DFT results

| compound | symmetry | system | method | remark | result |
|---|---|---|---|---|---|
| calcite-type InBO3 | R-3c, No. 167 | Be substituting for B (Be_B) | HSE | further charges may be stable | (-1/0) defect level above the top of the valence band 1.04 eV; (-1/0) defect level below the bottom of the conduction band 3.66 eV |
| diamond cubic Si | Fd-3m | In on Si's site next to S on Si's site | HSE | - | net magnetic moment of the defect with charge +1 0 Bohr magnetons; net magnetic moment of the defect with charge 0 1 Bohr magnetons |